Formula & Space group & Method & Calculated band gap [eV] \\
\hline
AgAuCl6K2 & C2/m, no. 12 & HSE06 hybrid DFT & 1.0 \\